Simulation summary

According to r2SCAN+rVV10, the (113) surface of MnTaN2 (Cmcm) has a surface energy of 2.34 J/m2. According to r2SCAN+rVV10, WSeCl4 (I4) has a formation energy of -0.94 eV/atom.